First-principles data

## Ba3Hf2BiO9 (P-3)
HSE06 results
remark: doubtful: the average over energy may be far from the value at the Fermi level itself, and can even change the other way
average DOS within approximately ±0.4 eV of the Fermi level: 0.181 states/eV per atom

## orthorhombic Ge3 Ti5 (No. 69), neutral Ge_Ti (14-fold site), supercell of 32 atoms, under titanium-rich conditions
MACE-MPA-0 (machine-learned potential) results
formation energy: 3.54 eV

## monoclinic C1 N1 Sc4 (No. 12), (010)-oriented surface, 9.7 Å thin film
PBEsol results
γ_surf: 1.94 J m-2

## W2Mo3S5Se5 (Cm), sheet, 1 layer
optB88-vdW results
remark: doubtful
electron affinity χ: 4.24 eV

## fergusonite YNbO4, C_O (4-fold site), 1 in every 16 substituted
WC results
total spin magnetic moment of the cell: 2 μ_B
largest single-site spin moment (m_max): 1.110 μ_B

## TiFeCoGa (F-43m), neutral Fe-on-Co antisite, 32-atom cell, from the pure elements
HSE06 results
remark: doubtful: it includes the strain energy of another functional's geometry
formation energy: 1.37 eV

## orthorhombic C3 N5 Nb8 (No. 38), Cl_C (site 2 of 3), 1 in every 6 substituted
HSE06 results
average DOS within approximately ±0.4 eV of the Fermi level: 0.278 states/eV per atom

## Cd3ZnSTe3 (Amm2), neutral Te-on-S antisite, 32-atom cell, from the pure elements
HSE06 results
remark: doubtful: it includes the strain energy of another functional's geometry
formation energy: -0.05 eV

## Mn1 Rh1 Te1, film with its surfaces parallel to the (110) planes, roughly 11 angstroms thick, using the ordered phase's crystallographic axes
r2SCAN results
work function Φ: 4.46 eV

## hexagonal Al3 Sb3 Ti10 (No. 189), Cd_Sb, 1 in every 6 substituted
r2SCAN results
a-axis lattice constant: 7.863 Å
c-axis length: 5.313 Å
avg. dopant–NN distance (11 neighbors): 2.862 Å
per-atom volume change ΔV/V0: -0.002 %

## wolframite-type GaTaO4, (010)-oriented surface, 16.7 Å thin film
SevenNet-0+D3(BJ) (machine-learned potential) results
γ_surf: 1.53 J m-2

## tetragonal Cu3 Ta1 (No. 123)
r2SCAN+D3(BJ)-ATM+SOC results
average DOS within approximately ±0.4 eV of the Fermi level: 0.567 states/eV per atom